Computed values

HSE06 gives the (11-20) surface of CoAuIn (space group P3m1) (4.4 Å film) a computed band gap of 0.0 eV.

HSE12 predicts that an ultrathin sheet of ScBr$_{3}$ (space group R$\bar{3}$, rhombohedral) (1 ML) has an ionization energy of 8.3 eV.